NaAg2LaCl6 (R-3) / HSE06 hybrid DFT / computed band gap 4.80 eV
Cl2S2Y (P-1) / HSE06 hybrid DFT / computed band gap 2.37 eV
NaLuPo2 (R-3m) / r²SCAN+rVV10 / computed band gap 1.32 eV
B2H6Mg (P1) / HSE06 hybrid DFT / computed band gap 6.55 eV
C12H12Cl2N2Zn (P2_1/m) / r²SCAN+rVV10 / computed band gap 3.05 eV
C24H30N6O6S4 (P-1) / HSE06 hybrid DFT / computed band gap 3.56 eV
Ba2CaCrN4 (Pmmn) / HSE06 hybrid DFT / computed band gap 1.80 eV
Be3Mn4O12SeSi3 (P-43n) / HSE06 hybrid DFT / computed band gap 4.54 eV
BaBr8Co2Cs (P-1) / r²SCAN+U+rVV10 / computed band gap 0.48 eV
Pd4Sb3Sn (Imm2) / r2SCAN meta-GGA / computed band gap 0.00 eV
Au2In4Pr (Pnma) / r2SCAN meta-GGA (remark: 4f levels left out) / computed band gap 0.00 eV
Ca3MgTe4 (P4/mmm) / HSE06 hybrid DFT / computed band gap 2.09 eV